TiPdGe (#189) / r²SCAN / formation energy: -0.72 eV atom⁻¹
Na3Sr3Sb2Bi, (10-10) film, about 14 Å thick (on the ordered crystal's own axes) / HSE06 / ionization potential: 3.01 eV